Calculated properties

InGaZnO4 (space group P2/m), vacancy of In next to interstitial H, with its cations ordered, on the In site with 6 O neighbours at a mean 2.19 Å, net spin 2 μB at charge +2 and 1 μB at charge +1 by DD-r2SCAN (remark: the same atoms are lower as another defect) -> ΔQ (+2/+1) 8.89 amu^½ Å, maximum atomic displacement between charge states +2 and +1 1.46 Å
monoclinic HfO2 (space group P21/c), Sc on Hf's site next to a vacancy of O, on the O site with 4 Hf neighbours at a mean 2.20 Å, net spin 0 μB at charge -1 and 1 μB at charge -2 by DD-r2SCAN (remark: the pair isn't bound at some charges) -> ΔQ (-1/-2) 2.19 amu^½ Å, maximum atomic displacement between charge states -1 and -2 0.09 Å
periclase (MgO), C_O, N↑ − N↓ equivalent to 0 μB at q = +6 and 1 μB at q = +5 by DFT (r2SCAN) (remark: it has rearranged away from the named sites; one charge is never the lowest (negative U); an unsure charge correction; one charge would lose its carrier to a band) -> ΔQ (+6/+5) 1.91 amu^½ Å, maximum atomic displacement between charge states +6 and +5 0.20 Å
H interstitial near the Si₃N₄–Si(111) interface, distance to interface 2 = 3.1 Å, in a-Si₃N₄, CN(Si) = 2 at q = +1, CN(Si) = 1 at q = -1 by hybrid DFT (HSE06) (remark: one site in one model; a metastable level; the H stays a proton, with its electrons on the stack's own atoms; not converged with the cell's size; its depth differs with its charge; this method missed its lab check; includes rebonding) -> ΔQ (0/-1) 14.2 amu^½ Å
corundum (Al₂O₃), V_O-Y_Al associate, N↑ − N↓ equivalent to 1 μB at q = +1 and 0 μB at q = 0 by DFT (r2SCAN) -> ΔQ (+1/0) 1.60 amu^½ Å, maximum atomic displacement between charge states +1 and 0 0.17 Å
zinc-blende InP, Mn_In, N↑ − N↓ equivalent to 4 μB at q = 0 and 5 μB at q = -1 by DFT (r2SCAN) (remark: depends on the cell's size) -> ΔQ (0/-1) 1.38 amu^½ Å, maximum atomic displacement between charge states 0 and -1 0.05 Å
near-interface As vacancy at Al₂O₃ on As-terminated GaAs(001), 9.4 Å into the GaAs from interface 1, the upper As-terminated (001) face of GaAs against Al2O3, at a site bonded to 4 Ga by hybrid DFT (HSE06) (remark: one site in one model; one charge is only metastable; this method missed its lab check) -> ΔQ (+3/+1) 14.3 amu^½ Å
hafnium zirconium oxide HfZrO₄ (space group Pc), La_Hf, N↑ − N↓ equivalent to 3 μB at q = +2 and 2 μB at q = +1 by DFT (r2SCAN) (remark: the same atoms are lower as another defect; the spin is unsure; one charge would lose its carrier to a band) -> ΔQ (+2/+1) 2.36 amu^½ Å, maximum atomic displacement between charge states +2 and +1 0.14 Å
monoclinic Ga₂O₃, Os_Ga, Ga site in a shell of 6 O, mean radius 2.00 Å, charge states +2 and +1 with net moments of 3 μB and 2 μB respectively by DFT (r2SCAN) -> ΔQ (+2/+1) 1.47 amu^½ Å, maximum atomic displacement between charge states +2 and +1 0.10 Å
zincite (ZnO), V_O-Ag_Zn associate, N↑ − N↓ equivalent to 1 μB at q = +2 and 0 μB at q = +1 by hybrid DFT (HSE06) -> ΔQ (+2/+1) 7.36 amu^½ Å, maximum atomic displacement between charge states +2 and +1 0.64 Å
bixbyite In2O3 (space group Ia-3), Y on In's site, on the In site with 6 O neighbours at a mean 2.19 Å, net spin 1 μB at charge +1 and 0 μB at charge 0 by HISS -> ΔQ (+1/0) 3.44 amu^½ Å, maximum atomic displacement between charge states +1 and 0 0.29 Å
interstitial C atom close to the interface between SiO₂ and 4H-SiC(1-100), 1.0 Å into the amorphous SiO2 from interface 2, bonded to 1 C + 1 O at charge +2, bonded to 1 C + 1 O + 1 Si at charge -2 by hybrid DFT (HSE06) (remark: one site in one model; includes a wider rearrangement of the stack; the defect moves or rebonds away from this site; not converged with the cell's size; this method missed its lab check; includes rebonding) -> ΔQ (+2/0) 14.9 amu^½ Å